First-principles data

formula, symmetry, system, method, remark, specific surface energy [J/m^2]
BaPbCl4, P4/mmm, "(101) surface, 4.1 Å film", optB88-vdW, -, 0.35
FeCoAl2(110) surface, Fm-3m, t_film = 6.0 Å, HISS, doubtful: it includes the strain energy of another functional's geometry, 0.87
ordered Mg0.2Hg0.8Se(100) surface, I-4m2, t_film = 8.7 Å, AM05, doubtful: it includes the strain energy of another functional's geometry, 0.26
Sr2SiO4, Fddd, "(010) surface, 10.2 Å film", MACE-MPA-0 (machine-learned potential), -, 1.13
LaScSe2, R-3m, "(11-20) surface, 4.0 Å film", DFT (r2SCAN), -, 0.84
RuAl6Si2(10-10) surface, P-62m, t_film = 5.8 Å, hybrid DFT (HSE06), doubtful: it includes the strain energy of another functional's geometry, 0.97
ordered Hf0.5Ti0.5Ni(100) surface, P2_1/m, t_film = 4.7 Å, hybrid DFT (HSE06), doubtful: it includes the strain energy of another functional's geometry, 1.83
PtPdNi2, R-3m, "(11-20) surface, 6.7 Å film", hybrid DFT (HSE06), doubtful: it includes the strain energy of another functional's geometry, 1.84
CsAsH2(010) surface, Cm, t_film = 11.9 Å, DFT (PBEsol), -, 0.16
RhCu8(110) surface, I4/mmm, t_film = 16.1 Å, DFT (r2SCAN), -, 1.76
InGa2P2Sb, Cm, "(010) surface, 6.2 Å film", sX-LDA, doubtful: it includes the strain energy of another functional's geometry, 0.79
K2MgCoH6(11-20) surface, P-3m1, t_film = 5.7 Å, r2SCAN+rVV10, -, 0.36
MnZnF4(010) surface, P2_1/c, t_film = 9.6 Å, DFT (r2SCAN), not the ground state, 0.64
SrIrCuZn, R3m, "(11-20) surface, 4.3 Å film", hybrid DFT (HSE06), doubtful: it includes the strain energy of another functional's geometry, 0.99
CaBSi(11-20) surface, P-6m2, t_film = 10.6 Å, DFT (LDA), -, 1.75
Ca4AgCuN2, Amm2, "(010) surface, 5.3 Å film", optB88-vdW, doubtful: it includes the strain energy of another functional's geometry, 1.27
half-Heusler YbPtSb(110) surface, -, t_film = 11.5 Å, HISS, doubtful: it includes the strain energy of another functional's geometry, 0.74
Y3Ag2Al(10-10) surface, P-3m1, t_film = 13.1 Å, DFT (r2SCAN), -, 1.18
CoSi(001) surface, P2_1/c, t_film = 9.0 Å, MACE-MPA-0 (machine-learned potential), -, 1.70
LaAu2, Imma, "(110) surface, 9.8 Å film", hybrid DFT (HSE06), doubtful: it includes the strain energy of another functional's geometry, 0.95
Ag3Te(100) surface, I4/mmm, t_film = 8.5 Å, DFT (r2SCAN), -, 0.50
BaAu2InSn(110) surface, P4/nmm, t_film = 4.9 Å, r2SCAN+SOC, doubtful: it includes the strain energy of another functional's geometry, 0.63
Sc3AsTe(010) surface, P2_1/m, t_film = 5.9 Å, DFT (r2SCAN), -, 1.22
β-PtO2, Pnnm, "(100) surface, 6.7 Å film", DFT (LDA), doubtful: it includes the strain energy of another functional's geometry, 2.15